Simulation summary

## germanium monovacancy near the interface of Al₂O₃ with the (001) face of germanium, Al₂O₃/Ge(001) interface 1 at the upper face of the Ge, 7.6 Å deep in Ge, site with Ge coordination number 4
hybrid DFT (HSE06) results
remark: one site in one model; this method missed its lab check
A_iso(73Ge) of the atom with the highest spin population, q = -1: -129.7 MHz

## Ge on Ga's site with added H near the interface of Al2O3 on GaN(0001), 3.5 Å into the GaN from its (0001) gallium-face interface with Al₂O₃ (interface 1)
hybrid DFT (HSE06) results
remark: one site in one model; this method missed its lab check
A_iso(73Ge) of the atom with the highest spin population, q = +1: -329.9 MHz